O vacancy with added 2 F near the interface of Al2O3 on Al0.25Ga0.75N(0001), depth 1.1 Å in a-Al$_{2}$O$_{3}$ from interface 2 with the N face (000$\bar{1}$) of Al$_{0.25}$Ga$_{0.75}$N by HISS (remark: one site in one model; shallow levels aren't counted) -> stable charge state across the Al$_{0.25}$Ga$_{0.75}$N band gap 0.00 e